Calculated properties

AlN (Fm-3m), Cl substituting for N, 12.5% Cl
functional: DFT (LDA)
remark: doubtful
net spin moment of the cell: 0.000 μB